Simulation summary

When C8H6F3NO (P-1) (external pressure of 1.5 GPa) is calculated with rVV10 (remark: without LO-TO splitting), the highest optical phonon frequency at Γ is 3328 cm⁻¹.
We ran MACE-MPA-0 (machine-learned potential) on GeRu2 (P-62m) (remark: without LO-TO splitting) and found that its highest optical phonon frequency at Γ is 302 cm⁻¹.